Calculated properties

| compound | symmetry | case | functional | electronic density of states near the Fermi level (within about 0.2 eV) [states/eV per atom] | elastic strain energy [meV/atom] | axial stress under uniaxial loading (tensile positive) [GPa] |
|---|---|---|---|---|---|---|
| Ti4TaV3Mn2 | Amm2, No. 38 | [100] axis strained uniaxially by +1% | BEEF-vdW | 1.550 | 0.577 | 1.538 |